When the Sn-Ag-In-Bi compound SnAg2InBi (P3m1, no. 156) is calculated with vdW-DF3-opt2, the electronic density of states near the Fermi level (within about 0.4 eV) is 0.393 states/eV per atom.